DFT results

Calculations on O vacancy close to the Ge(110)/GeO2 interface (at a depth of 0.3 Å in amorphous GeO2 from interface 1, 2-fold coordinated by Ge) with HISS (remark: one site in one model; one charge is only metastable; the carrier is trapped on other atoms nearby; a charge may be bound only by the small cell; the same calculation in HSE06 missed its lab check) yield a transition level above valence band of Ge (-1/-2) of -0.24 eV.